At the PBEsol ΔSCF on r²SCAN+rVV10 geometries level, an Al atom (in C2H6Al; bonded to 2 C, and to 2 O of the surface) of the adsorbed product of the step O-H* + AlMe3 → O-AlMe2* + CH4 on hydroxylated (-111) surface of monoclinic HfO2 with 2.3 terminal and 2.3 bridging OH groups per nm² (coverage 0.76 per nm²) (remark: not checked against measurements; the product may have lower forms) shows an Al 2p3/2 chemical shift referenced to Al bonded to 3 C in trimethylaluminum (TMA) vapor of -1.35 eV.

At the PBEsol ΔSCF on r²SCAN+rVV10 geometries level, a surface Al atom (bonded to 5 O, and to O of the adsorbate; 1.9 Å below the adsorbate-free surface's top heavy atom) beside intact adsorbed Si(OEt)4 on non-crystalline Al2O3 carrying 7.2 OH per nm² of surface (coverage 0.45 per nm²) (remark: its lab check passed, but had no case like this; one small patch, and a learned potential made the glass; the surface is metastable, as it has a lower form) shows a ΔEB(Al 2p3/2) relative to the substrate line of 0.73 eV.

According to PBEsol ΔSCF on r²SCAN+rVV10 geometries, a surface Al atom (bonded to F and 3 N; 1.7 Å below the adsorbate-free surface's top heavy atom; one of 3 alike) beside intact adsorbed pyridine on (0001) surface of AlN with three fluorine atoms for every four outermost aluminum atoms (coverage 1.00 per nm²) (remark: its lab check passed, but had no case like this; the slab has an unscreened polarization field; the slab's own field lowers the top's lines by roughly 0.55 eV against the substrate's; a bond of the surface opens) has a ΔEB(Al 2p3/2) relative to the substrate line of -0.30 eV.